Q: What does optB88-vdW//rev-vdW-DF2 give for Al(N(CH₃)₂)2 + RuCl₄ → Al(N(CH₃)₂)2Cl + RuCl₃ (all species adsorbed, RuAl(110), Al/Ru termination) (remark: the same calculation in rev-vdW-DF2 missed its lab check)?
A: The activation barrier with respect to the separately adsorbed reactants is 0.39 eV.

Task: estimate the r²SCAN+rVV10 result for Zr(NMe2)4 adsorbed on clean Ti(0001) (coverage 0.84 per nm², intact) (remark: may include a change of the slab's magnetic state; the slab's magnetism is unchecked; the slab's magnetism is probably much exaggerated; at best metastable, as a reacted form is lower in r2SCAN+rVV10; some Bader basins are ill defined).
Answer: Bader charge on the adsorbate (net, positive for electron loss) -0.81 e